DFT results

Pd₄Cu₅ (110) surface in No. 139, 11.3 Å film; LDA; WF: 5.18 eV
Co₃Pt₃Ni₂ (100) surface in No. 71, 5.4 Å film; r2SCAN; WF: 4.83 eV